Calculated properties

Calculations on the reaction C2H2N3* + H* → triazole at a full inhibitor layer of 1,2,4-triazole (bound by triazole + OH* → C2H2N3* + H2O; 3.4 per nm²) on amorphous SiO2 with 4.1 OH/nm² (A = 1.45 nm² per cell) with r2SCAN+rVV10 (remark: one patch of a glass that a learned potential made; the slab has a lower form) yield a Bader charge of the reacting Si atom at the transition state of 3.30 e, a Bader charge of the reacting O atom at the transition state of -1.59 e and a Bader charge of the reacting H atom at the transition state of 0.58 e.